Calculated properties

According to DFT-r2SCAN, SrAgAu2Zn [I-4m2] has an interband ε_2 at 3 eV of 4.3 and an interband ε_2 at 5 eV of 4.8. At the DFT-r2SCAN level, Au3InGaSn [#11] shows an interband ε_2 at 0.5 eV of 163, an interband ε_2 at 0.75 eV of 85, an interband ε_2 at 1 eV of 60, an interband ε_2 at 1.25 eV of 46, an interband ε_2 at 1.5 eV of 38 and an interband ε_2 at 2 eV of 21. According to DFT-r2SCAN, Ca3Mg9Ag2 [#71] has an interband ε_2 at 0.5 eV of 98, an interband ε_2 at 0.75 eV of 58, an interband ε_2 at 1 eV of 33, an interband ε_2 at 1.25 eV of 19, an interband ε_2 at 1.5 eV of 11 and an interband ε_2 at 2 eV of 7.5. According to DFT-r2SCAN, TiNb3C4 [#65] has an interband ε_2 at 3 eV of 11 and an interband ε_2 at 5 eV of 12. At the DFT-r2SCAN level, Pt3In2Sb [#63] shows an interband ε_2 at 0.5 eV of 92, an interband ε_2 at 0.75 eV of 40, an interband ε_2 at 1 eV of 30, an interband ε_2 at 1.25 eV of 24, an interband ε_2 at 1.5 eV of 16 and an interband ε_2 at 2 eV of 12. At the DFT-r2SCAN level, Zr2CuSi2 [#12] shows an interband ε_2 at 3 eV of 14 and an interband ε_2 at 5 eV of 11. At the DFT-r2SCAN level, Mg8Ag6Zn [#148] shows an interband ε_2 at 0.5 eV of 69, an interband ε_2 at 0.75 eV of 25, an interband ε_2 at 1 eV of 14, an interband ε_2 at 1.25 eV of 20, an interband ε_2 at 1.5 eV of 15 and an interband ε_2 at 2 eV of 9.8. According to DFT-r2SCAN, MgTiIr4Zn2 [P4/mmm] has an interband ε_2 at 3 eV of 18 and an interband ε_2 at 5 eV of 7.8. At the DFT-r2SCAN level, NdPt3 [Pm-3m] shows an interband ε_2 at 0.5 eV of 14, an interband ε_2 at 0.75 eV of 13, an interband ε_2 at 1 eV of 8.4, an interband ε_2 at 1.25 eV of 5.6, an interband ε_2 at 1.5 eV of 11 and an interband ε_2 at 2 eV of 22. At the DFT-r2SCAN level, TbPtSi [#62] shows an interband ε_2 at 3 eV of 11 and an interband ε_2 at 5 eV of 9.4. At the DFT-r2SCAN level, FeRu [#123] shows an interband ε_2 at 3 eV of 24 and an interband ε_2 at 5 eV of 7.5. At the DFT-r2SCAN level, YCo3C [Pm-3m] shows an interband ε_2 at 3 eV of 13 and an interband ε_2 at 5 eV of 10.